Computed values

When Mg₂Pd₆BP (space group P1̄) is calculated with DFT (r2SCAN), the minimum Pd–B interatomic distance is 2.05 Å, the minimum Pd–P interatomic distance is 2.29 Å and the minimum Mg–Pd interatomic distance is 2.68 Å. When CaPt₂ZnSi₂ (space group P3̄m1) is calculated with DFT (r2SCAN), the minimum Pt–Si interatomic distance is 2.41 Å, the minimum Pt–Zn interatomic distance is 2.73 Å and the minimum Ca–Si interatomic distance is 3.19 Å.